{"formula": "amorphous SiO₂ with 4.1 OH/nm²", "case": "reaction [C2H2O2]H* + RuO4 → [C2H2O2]ORuO2(OH)* at a full inhibitor layer of acetic acid (bound by AcOH + OH* → C2H3O2* + H2O; 3.4 per nm²), 1.45 nm² periodic slab model", "xc": "r2SCAN+rVV10", "remark": "one patch of a glass that a learned potential made; the slab has a lower form", "TS bond length of the reacting H–O pair [Å]": 1.11, "TS bond length of the reacting C–O pair [Å]": 2.36, "TS bond length of the reacting C–H pair [Å]": 1.50}